When cubic Au₄NF in P-43m is calculated with PET-MAD-S 1.6 (machine-learned potential), the wavenumber of the lowest-lying optical phonon at the Brillouin zone centre (negative if imaginary) is 13.60 cm^-1.

We ran DFT-PBEsol on monoclinic MoRb₂O₄ in C2/m (uniaxially strained by +2.25% along [100]) and found that its calculated minimum direct band gap is 4.519 eV.